1. fluorinated monoclinic HfO2(001), with 7.6 bridging F per nm², recoil ejection of Hf from the surface, kick along the outward normal to the Hf atom, which has 4 Hf-O and 2 Hf-F bonds to the surface and lies 1.13 Å below the highest atom, 1.06 nm² cell at 0 K: r²SCAN molecular dynamics (remark: not checked against measurements; may be off, as the trajectory didn't conserve energy well) outward kinetic energy left to the HfF2O once it has escaped (estimated after a recoil of 17.35 eV) 0.76 eV